Relaxed structures from a DFT study of these cases:
- rutile TiO2 with 1 Sc for Ti and 1 Cl for O in 16 formula units; lowest arrangement found, stress-free
- anatase TiO2 with 1 Sc for Ti and 1 Cl for O in 16 formula units; lowest arrangement found, stress-free
- α-PbO2-type TiO2 with 1 Sc for Ti and 1 Cl for O in 16 formula units; lowest arrangement found, stress-free

They can include metastable forms, forms that only their symmetry keeps from distorting, and reference structures, such as a clean host or a free molecule. Many lattices were held, and may come from another functional. Learned potentials proposed many of the starting structures, and made any amorphous part.

A crystal, started in the rutile structure (ScTi15O31Cl), loosely relaxed in PBEsol with the lattice free:
{"group": "Cm", "cell": {"a": 11.885, "b": 12.902, "c": 8.942, "beta": 131.36}, "sites": [["Cl", "2a", 0.4016, 0.5, 0.2979], ["O", "2a", 0.0884, 0.5, 0.6744], ["O", "2a", 0.1046, 0, 0.7075], ["O", "2a", 0.1614, 0.5, 0.3141], ["O", "2a", 0.1633, 0, 0.3312], ["O", "2a", 0.3388, 0.5, 0.6963], ["O", "2a", 0.3667, 0, 0.7066], ["O", "2a", 0.4042, 0, 0.3031], ["O", "4b", 0.102, 0.2467, 0.2013], ["O", "4b", 0.1218, 0.4023, 0.9947], ["O", "4b", 0.1237, 0.347, 0.4965], ["O", "4b", 0.1385, 0.0995, 0.0076], ["O", "4b", 0.1389, 0.1523, 0.5199], ["O", "4b", 0.1564, 0.2482, 0.8134], ["O", "4b", 0.3546, 0.2535, 0.2036], ["O", "4b", 0.3585, 0.4003, 0.9875], ["O", "4b", 0.3778, 0.1534, 0.4988], ["O", "4b", 0.3808, 0.3483, 0.5139], ["O", "4b", 0.3817, 0.0974, 0.0041], ["O", "4b", 0.4089, 0.2527, 0.8158], ["Sc", "2a", 0.0078, 0, 0.0211], ["Ti", "2a", 0.0163, 0.5, 0.0272], ["Ti", "2a", 0.1193, 0.5, 0.4835], ["Ti", "2a", 0.1684, 0, 0.5574], ["Ti", "2a", 0.2195, 0.5, 0.9431], ["Ti", "2a", 0.2559, 0, 0.0085], ["Ti", "2a", 0.3677, 0, 0.4831], ["Ti", "2a", 0.394, 0.5, 0.5525], ["Ti", "4b", 0.1162, 0.2489, 0.9881], ["Ti", "4b", 0.2404, 0.2496, 0.4782], ["Ti", "4b", 0.3646, 0.2526, 0.9869], ["Ti", "4b", 0.491, 0.252, 0.4791]]}

A crystal, started in the rutile structure (1 Cl, 31 O, 1 Sc and 15 Ti atoms), loosely relaxed in PBEsol with the lattice free:
48
Lattice="4.5941 4.5491 5.9403 4.5851 4.5573 -5.9397 -4.7531 4.7163 -5.9467" pbc="T T T"
O 0.7 8.41 -10.382
O -1.562 7.858 -8.92
O 1.246 10.669 -8.882
Ti -0.103 9.232 -8.812
Ti 2.337 6.867 -7.383
O 0.707 8.354 -7.422
Ti -0.303 4.927 -6.056
O 1.254 6.046 -5.922
O 3.122 7.794 -5.897
O -1.575 7.863 -5.949
O 1.324 10.585 -5.932
O 3.027 12.409 -5.911
Ti -0.104 9.216 -5.828
O 3.629 5.482 -4.461
Cl 0.724 3.519 -4.444
O -1.072 5.601 -4.445
Ti 2.335 6.81 -4.445
O 5.478 8.245 -4.445
O 0.742 8.335 -4.433
O 3.722 10.044 -4.444
Ti 2.446 11.318 -4.44
O 1.259 6.042 -2.97
O 3.126 7.788 -2.996
O 1.328 10.587 -2.957
Ti -0.113 9.23 -2.941
Ti 4.662 9.171 -2.94
O 5.939 10.518 -2.88
O -1.54 3.391 -2.786
Ti -0.301 4.925 -2.833
O 3.594 10.157 -1.618
Ti 2.161 2.383 -1.509
O 0.821 3.726 -1.509
O 3.674 5.498 -1.49
Ti 2.347 6.856 -1.508
O 0.7 8.357 -1.464
Ti 6.746 6.932 -1.417
O 5.408 8.279 -1.437
O -0.994 5.605 -1.33
O 3.051 7.94 -0.167
O 1.352 5.963 -0.071
O 1.41 1.398 -0.004
Ti 0.074 4.616 -0.007
Ti -0.094 9.229 0.024
Ti 2.278 2.34 1.509
O 3.749 5.434 1.495
Sc 2.298 6.967 1.494
O 3.176 3.148 3.006
O 3.681 5.495 4.461

A crystal, started in the rutile structure (ScTi15O31Cl), loosely relaxed in PBEsol with the lattice free:
{"group": "Fmm2", "cell": {"a": 11.881, "b": 12.888, "c": 13.471}, "sites": [["Cl", "4a", 0, 0, 0.019], ["O", "4a", 0, 0, 0.2198], ["O", "4a", 0, 0, 0.527], ["O", "4a", 0, 0, 0.7102], ["O", "8b", 0.25, 0.25, 0.2761], ["O", "8b", 0.25, 0.25, 0.4697], ["O", "8c", 0, 0.2471, 0.2766], ["O", "8c", 0, 0.2491, 0.4682], ["O", "8d", 0.2392, 0, 0.7212], ["O", "8d", 0.2469, 0, 0.0294], ["O", "16e", 0.1226, 0.0978, 0.8673], ["O", "16e", 0.1241, 0.1531, 0.6233], ["O", "16e", 0.1261, 0.1518, 0.1301], ["O", "16e", 0.1369, 0.0995, 0.3727], ["Sc", "4a", 0, 0, 0.3738], ["Ti", "4a", 0, 0, 0.8436], ["Ti", "8b", 0.25, 0.25, 0.1401], ["Ti", "8c", 0, 0.2489, 0.1401], ["Ti", "8d", 0.1253, 0, 0.6134], ["Ti", "8d", 0.1359, 0, 0.1469], ["Ti", "8d", 0.2452, 0, 0.8851], ["Ti", "16e", 0.1258, 0.2484, 0.3828]]}

A crystal, started in the rutile structure (ScTi15O31Cl), loosely relaxed in PBEsol with the lattice free:
{"group": "Fmm2", "cell": {"a": 11.877, "b": 12.899, "c": 13.456}, "sites": [["Cl", "4a", 0, 0, 0.0249], ["O", "4a", 0, 0, 0.2258], ["O", "4a", 0, 0, 0.533], ["O", "4a", 0, 0, 0.7159], ["O", "8b", 0.25, 0.25, 0.2842], ["O", "8b", 0.25, 0.25, 0.4783], ["O", "8c", 0, 0.2454, 0.2851], ["O", "8c", 0, 0.2492, 0.9775], ["O", "8d", 0.2388, 0, 0.7272], ["O", "8d", 0.2466, 0, 0.0357], ["O", "16e", 0.1225, 0.0976, 0.8729], ["O", "16e", 0.1233, 0.1532, 0.6263], ["O", "16e", 0.127, 0.1521, 0.134], ["O", "16e", 0.1372, 0.0994, 0.3798], ["Sc", "4a", 0, 0, 0.38], ["Ti", "4a", 0, 0, 0.8495], ["Ti", "8b", 0.25, 0.25, 0.1154], ["Ti", "8c", 0, 0.2481, 0.115], ["Ti", "8d", 0.1252, 0, 0.6197], ["Ti", "8d", 0.1361, 0, 0.1531], ["Ti", "8d", 0.2454, 0, 0.8917], ["Ti", "16e", 0.1257, 0.2485, 0.3704]]}

A crystal, started in the rutile structure (ScTi15O31Cl), loosely relaxed in PBEsol with the lattice free:
{"group": "Cm", "cell": {"a": 11.865, "b": 12.949, "c": 8.947, "beta": 131.48}, "sites": [["Cl", "2a", 0.4794, 0.5, 0.2115], ["O", "2a", 0.0167, 0.5, 0.7976], ["O", "2a", 0.0329, 0, 0.8057], ["O", "2a", 0.2149, 0, 0.1962], ["O", "2a", 0.2349, 0.5, 0.1993], ["O", "2a", 0.269, 0.5, 0.7967], ["O", "2a", 0.2784, 0, 0.8282], ["O", "2a", 0.4663, 0, 0.2137], ["O", "4b", 0.0041, 0.0973, 0.5152], ["O", "4b", 0.0267, 0.2469, 0.3125], ["O", "4b", 0.219, 0.2509, 0.696], ["O", "4b", 0.2385, 0.348, 0.9886], ["O", "4b", 0.2453, 0.4033, 0.4972], ["O", "4b", 0.2493, 0.1532, 0.0053], ["O", "4b", 0.2538, 0.0972, 0.5168], ["O", "4b", 0.2767, 0.2492, 0.3122], ["O", "4b", 0.468, 0.2511, 0.6951], ["O", "4b", 0.49, 0.3504, 0.9869], ["O", "4b", 0.4961, 0.0978, 0.5046], ["O", "4b", 0.4983, 0.1594, 0.0062], ["Sc", "2a", 0.0076, 0.5, 0.0253], ["Ti", "2a", 0.1178, 0.5, 0.4939], ["Ti", "2a", 0.1511, 0, 0.564], ["Ti", "2a", 0.2151, 0.5, 0.9563], ["Ti", "2a", 0.2533, 0, 0.0246], ["Ti", "2a", 0.3604, 0, 0.4878], ["Ti", "2a", 0.3632, 0.5, 0.4738], ["Ti", "2a", 0.48, 0.5, 0.9513], ["Ti", "4b", 0.1067, 0.2493, 0.973], ["Ti", "4b", 0.2382, 0.2502, 0.4865], ["Ti", "4b", 0.3578, 0.2513, 0.9742], ["Ti", "4b", 0.4886, 0.2485, 0.4877]]}

A crystal, started in the rutile structure (ScTi15O31Cl), relaxed in PBEsol with the lattice free:
{"group": "Cm", "cell": {"a": 11.886, "b": 12.89, "c": 8.962, "beta": 131.37}, "sites": [["Cl", "2a", 0.4004, 0.5, 0.2929], ["O", "2a", 0.0878, 0.5, 0.6699], ["O", "2a", 0.1045, 0, 0.7029], ["O", "2a", 0.1602, 0.5, 0.3091], ["O", "2a", 0.1624, 0, 0.3259], ["O", "2a", 0.3383, 0.5, 0.6911], ["O", "2a", 0.3656, 0, 0.7022], ["O", "2a", 0.403, 0, 0.2983], ["O", "4b", 0.0977, 0.2461, 0.1909], ["O", "4b", 0.1214, 0.4021, 0.9906], ["O", "4b", 0.1264, 0.3469, 0.4973], ["O", "4b", 0.1366, 0.0996, 0.0002], ["O", "4b", 0.1388, 0.1518, 0.5186], ["O", "4b", 0.1541, 0.2492, 0.8047], ["O", "4b", 0.3493, 0.2527, 0.1926], ["O", "4b", 0.3578, 0.3998, 0.9824], ["O", "4b", 0.3784, 0.1534, 0.4995], ["O", "4b", 0.3809, 0.0977, 0.9996], ["O", "4b", 0.3835, 0.3486, 0.5135], ["O", "4b", 0.407, 0.2521, 0.8075], ["Sc", "2a", 0.0073, 0, 0.0159], ["Ti", "2a", 0.0168, 0.5, 0.0222], ["Ti", "2a", 0.1185, 0.5, 0.478], ["Ti", "2a", 0.1671, 0, 0.5512], ["Ti", "2a", 0.2196, 0.5, 0.9381], ["Ti", "2a", 0.2553, 0, 0.0021], ["Ti", "2a", 0.3669, 0, 0.478], ["Ti", "2a", 0.3938, 0.5, 0.5479], ["Ti", "4b", 0.0192, 0.249, 0.5324], ["Ti", "4b", 0.139, 0.2488, 0.02], ["Ti", "4b", 0.2701, 0.2499, 0.5341], ["Ti", "4b", 0.3869, 0.2527, 0.0179]]}

A crystal, started in the rutile structure (ScTi15O31Cl), relaxed in r2SCAN+rVV10 with the lattice free:
{"group": "Cm", "cell": {"a": 11.932, "b": 12.877, "c": 8.963, "beta": 131.57}, "sites": [["Cl", "2a", 0.4008, 0.5, 0.293], ["O", "2a", 0.0879, 0.5, 0.67], ["O", "2a", 0.1047, 0, 0.7036], ["O", "2a", 0.16, 0.5, 0.309], ["O", "2a", 0.1628, 0, 0.3264], ["O", "2a", 0.3389, 0.5, 0.6914], ["O", "2a", 0.3656, 0, 0.7033], ["O", "2a", 0.4029, 0, 0.2982], ["O", "4b", 0.0983, 0.2461, 0.1923], ["O", "4b", 0.1214, 0.4021, 0.9903], ["O", "4b", 0.1264, 0.347, 0.4974], ["O", "4b", 0.1369, 0.0997, 0.0009], ["O", "4b", 0.1391, 0.1518, 0.5191], ["O", "4b", 0.154, 0.2491, 0.8046], ["O", "4b", 0.3501, 0.2527, 0.1942], ["O", "4b", 0.3576, 0.3996, 0.9818], ["O", "4b", 0.3786, 0.1532, 0.4999], ["O", "4b", 0.3809, 0.0977, 0.9998], ["O", "4b", 0.3833, 0.3486, 0.5133], ["O", "4b", 0.4071, 0.2522, 0.8076], ["Sc", "2a", 0.007, 0, 0.0154], ["Ti", "2a", 0.0164, 0.5, 0.0205], ["Ti", "2a", 0.1181, 0.5, 0.4775], ["Ti", "2a", 0.1674, 0, 0.5518], ["Ti", "2a", 0.2199, 0.5, 0.9381], ["Ti", "2a", 0.2553, 0, 0.0017], ["Ti", "2a", 0.3669, 0, 0.4779], ["Ti", "2a", 0.3932, 0.5, 0.5476], ["Ti", "4b", 0.0183, 0.249, 0.5307], ["Ti", "4b", 0.1388, 0.2486, 0.0199], ["Ti", "4b", 0.2693, 0.25, 0.5325], ["Ti", "4b", 0.3867, 0.2525, 0.0178]]}

A crystal, started in the rutile structure (ScTi15O31Cl), relaxed in LDA with the lattice free:
{"group": "Cm", "cell": {"a": 11.807, "b": 12.79, "c": 8.862, "beta": 131.63}, "sites": [["Cl", "2a", 0.4011, 0.5, 0.2938], ["O", "2a", 0.0876, 0.5, 0.6693], ["O", "2a", 0.1043, 0, 0.703], ["O", "2a", 0.1613, 0, 0.326], ["O", "2a", 0.1617, 0.5, 0.3095], ["O", "2a", 0.3377, 0.5, 0.6927], ["O", "2a", 0.3679, 0, 0.7041], ["O", "2a", 0.4024, 0, 0.2971], ["O", "4b", 0.1001, 0.2464, 0.1957], ["O", "4b", 0.1223, 0.4019, 0.9915], ["O", "4b", 0.1259, 0.3471, 0.4966], ["O", "4b", 0.1364, 0.0998, 0.0003], ["O", "4b", 0.1392, 0.1515, 0.5194], ["O", "4b", 0.1546, 0.2492, 0.8056], ["O", "4b", 0.3516, 0.2529, 0.1971], ["O", "4b", 0.3583, 0.3997, 0.9833], ["O", "4b", 0.3782, 0.153, 0.499], ["O", "4b", 0.3808, 0.0979, 0.9991], ["O", "4b", 0.3836, 0.3488, 0.5139], ["O", "4b", 0.4076, 0.252, 0.8084], ["Sc", "2a", 0.0071, 0, 0.0155], ["Ti", "2a", 0.0154, 0.5, 0.0197], ["Ti", "2a", 0.1183, 0.5, 0.4779], ["Ti", "2a", 0.1677, 0, 0.5526], ["Ti", "2a", 0.2204, 0.5, 0.9397], ["Ti", "2a", 0.2548, 0, 0.0015], ["Ti", "2a", 0.3669, 0, 0.4781], ["Ti", "2a", 0.3926, 0.5, 0.5475], ["Ti", "4b", 0.0167, 0.249, 0.5273], ["Ti", "4b", 0.1382, 0.249, 0.0187], ["Ti", "4b", 0.2672, 0.2499, 0.5283], ["Ti", "4b", 0.3863, 0.2526, 0.0165]]}

A crystal, started in the columbite structure (1 Cl, 31 O, 1 Sc and 15 Ti atoms), relaxed in PBEsol with the lattice free:
48
Lattice="4.5125 5.4796 0.0294 4.6851 -5.6226 0.0323 -0.0665 0.0026 -9.8504" pbc="T T T"
O 3.342 -3.51 -9.475
O 3.484 -0.721 -9.47
O 3.225 2.059 -9.435
O 8.077 -0.78 -9.335
Ti 4.371 0.836 -8.666
Ti 4.588 -4.593 -8.607
Ti 2.195 -1.795 -8.617
Ti 6.786 -1.915 -8.485
O 5.644 2.042 -7.897
O 5.631 -0.695 -7.815
O 0.998 -0.637 -7.788
O 5.822 -3.488 -7.689
O 3.164 -2.243 -7.104
O 8.056 0.514 -6.975
O 3.457 0.631 -7.008
O 3.27 3.405 -6.974
Ti 6.674 1.612 -6.445
Sc 4.541 -1.08 -6.102
Ti 2.287 1.804 -6.091
Ti 4.559 4.49 -6.105
O 1.073 0.611 -5.283
O 5.607 0.615 -5.288
O 5.757 3.369 -5.276
O 6.034 -2.228 -5.233
Cl 3.628 -3.384 -4.659
O 3.352 2.063 -4.492
O 8.222 -0.804 -4.418
O 3.464 -0.626 -4.377
Ti 4.573 0.923 -3.677
Ti 6.912 -1.926 -3.645
Ti 2.274 -1.777 -3.603
Ti 4.877 -4.949 -3.466
O 5.954 -3.569 -2.806
O 5.661 -0.77 -2.835
O 5.864 2.01 -2.847
O 1.081 -0.713 -2.685
O 3.366 -2.15 -2.047
O 8.148 0.521 -2.002
O 3.55 0.635 -2.019
O 3.301 3.377 -1.991
Ti 4.705 -1.074 -1.209
Ti 2.331 1.749 -1.22
Ti 6.896 1.682 -1.2
Ti 4.472 4.433 -1.013
O 1.024 0.635 -0.362
O 5.623 0.561 -0.415
O 5.77 3.298 -0.378
O 5.872 -2.201 -0.337

A crystal, started in the columbite structure (1 Cl, 31 O, 1 Sc and 15 Ti atoms), loosely relaxed in r2SCAN+rVV10 with the lattice free:
48
Lattice="4.5176 5.4862 0.0297 4.6777 -5.619 0.0345 -0.0691 0.0041 -9.8644" pbc="T T T"
O 3.332 -3.501 -9.487
O 3.478 -0.71 -9.483
O 8.069 -0.767 -9.353
O 3.227 2.07 -9.448
Ti 4.374 0.846 -8.678
Ti 4.58 -4.585 -8.611
Ti 2.195 -1.792 -8.634
Ti 6.783 -1.902 -8.498
O 5.637 2.053 -7.898
O 5.63 -0.683 -7.825
O 0.995 -0.631 -7.8
O 5.808 -3.473 -7.693
O 3.161 -2.241 -7.122
O 8.048 0.524 -6.985
O 3.451 0.631 -7.02
O 3.274 3.405 -6.985
Ti 6.663 1.624 -6.446
Sc 4.536 -1.078 -6.112
Ti 2.288 1.805 -6.101
Ti 4.558 4.498 -6.119
O 1.08 0.606 -5.287
O 5.606 0.616 -5.292
O 5.754 3.372 -5.287
O 6.033 -2.221 -5.235
Cl 3.624 -3.379 -4.667
O 3.356 2.069 -4.498
O 8.218 -0.791 -4.422
O 3.455 -0.62 -4.382
Ti 6.916 -1.915 -3.651
Ti 4.573 0.928 -3.677
Ti 2.27 -1.772 -3.607
Ti 4.875 -4.934 -3.47
O 5.944 -3.561 -2.8
O 5.661 -0.762 -2.836
O 5.858 2.022 -2.847
O 1.082 -0.704 -2.691
O 3.364 -2.151 -2.049
O 8.145 0.522 -2.001
O 3.547 0.633 -2.02
O 3.309 3.375 -1.996
Ti 4.699 -1.071 -1.212
Ti 6.896 1.687 -1.199
Ti 2.329 1.75 -1.215
Ti 4.472 4.439 -1.02
O 1.029 0.634 -0.358
O 5.627 0.563 -0.412
O 5.769 3.304 -0.376
O 5.866 -2.201 -0.334

A crystal, started in the columbite structure (1 Cl, 31 O, 1 Sc and 15 Ti atoms), loosely relaxed in LDA with the lattice free:
48
Lattice="4.4888 5.4287 0.028 4.6325 -5.5474 0.0327 -0.0654 0.0039 -9.7775" pbc="T T T"
O 3.298 -3.448 -9.397
O 3.452 -0.701 -9.408
O 3.201 2.055 -9.359
O 8.003 -0.739 -9.258
Ti 2.181 -1.775 -8.565
Ti 4.356 0.829 -8.6
Ti 4.537 -4.53 -8.526
Ti 6.73 -1.886 -8.434
O 5.58 -0.66 -7.763
O 5.597 2.048 -7.839
O 0.984 -0.617 -7.735
O 5.763 -3.428 -7.622
O 3.137 -2.21 -7.055
O 3.433 0.628 -6.955
O 7.997 0.521 -6.904
O 3.254 3.373 -6.925
Ti 6.608 1.623 -6.384
Sc 4.5 -1.057 -6.062
Ti 4.522 4.462 -6.075
Ti 2.277 1.792 -6.043
O 5.728 3.325 -5.252
O 5.98 -2.185 -5.198
O 1.074 0.596 -5.238
O 5.563 0.616 -5.246
Cl 3.604 -3.336 -4.633
O 3.328 2.053 -4.452
O 8.159 -0.774 -4.386
O 3.432 -0.607 -4.348
Ti 6.861 -1.892 -3.617
Ti 2.238 -1.758 -3.599
Ti 4.539 0.909 -3.639
Ti 4.831 -4.882 -3.442
O 5.896 -3.508 -2.784
O 5.61 -0.739 -2.821
O 5.824 2.003 -2.831
O 1.078 -0.707 -2.653
O 3.335 -2.124 -2.04
O 8.088 0.526 -1.979
O 3.528 0.628 -1.995
O 3.281 3.346 -1.978
Ti 4.643 -1.047 -1.214
Ti 2.303 1.744 -1.198
Ti 6.838 1.69 -1.192
Ti 4.437 4.409 -1.01
O 1.014 0.632 -0.353
O 5.579 0.569 -0.411
O 5.733 3.273 -0.385
O 5.821 -2.168 -0.338
